Computed values

[LDA on r2SCAN+rVV10 geometries] an interstitial O at the 180° domain wall on (100) in polar orthorhombic (Pca21) Hf0.5Zr0.5O2, with the tetragonal pattern reversed and the polar layers in register, cations ordered in planes that alternate along c, charge -2, defect at (0, 0, 0.5) of the non-polar parent's cell, one defect per 51 Å² of wall, wall moving with oxygen crossing the cation plane (remark: not checked against measurements; the extra O can hold its layer partly reversed; the wall slides freely from some places; a well on the path isn't counted; uncorrected for its images' field, which can attract the wall): overall activation energy for the domain wall to cross the defect, easier direction = 0.535 eV, highest overall energy barrier for domain-wall motion past the defect in the harder direction = 0.571 eV
[HSE06 on r2SCAN+rVV10 geometries] Mg-for-Al and O-for-N co-substitution pair at the (10-10) 180° domain wall of wurtzite-structure AlN, inversion boundary IDB* with zigzag structure, defect charge state 0, located at (0.333, 0.667, 0) and (-0.333, 0.333, 0) of the paraelectric parent cell, periodic wall area 185 Å² per defect, wall moved without bending (remark: not checked against measurements): overall activation energy for the domain wall to cross the defect, easier direction = 6.168 eV, highest overall energy barrier for domain-wall motion past the defect in the harder direction = 6.168 eV, clean-wall barrier for an equal wall area = 5.947 eV
[HSE06 on r2SCAN+rVV10 geometries] gadolinium substituted for hafnium at the head-to-tail 90° domain wall on the (011) plane of Hf0.5Zr0.5O2 (space group Pca2_1), a twin that exchanges b and c, by the operation (a,c,b), cations ordered in planes that alternate along a, charge -1, defect at (0, 0, 0) of the non-polar parent's cell, one defect per 75 Å² of wall, wall moving with oxygen staying in its cation tetrahedron (remark: not checked against measurements; the periodic cell distorts the wall's potential step; the wall slides freely from some places; uncorrected for its images' field, which can attract the wall): overall activation energy for the domain wall to cross the defect, easier direction = 0.233 eV, highest overall energy barrier for domain-wall motion past the defect in the harder direction = 0.301 eV
[r2SCAN+rVV10] two Mg atoms substituting for Zn, paired, at the 180° domain wall on (21-30) in wurtzite ZnO, kinked IDB*, kink spacing 2½ cells, migrating by kink motion, charge state 0, defect at fractional coordinates (0.333, 0.667, 0) and (-0.667, -0.333, 0) of the nonpolar parent cell, one defect per 89 Å² of wall (remark: not checked against measurements): overall activation energy for the domain wall to cross the defect, easier direction = 0.523 eV, highest overall energy barrier for domain-wall motion past the defect in the harder direction = 0.523 eV, clean-wall barrier for an equal wall area = 0.491 eV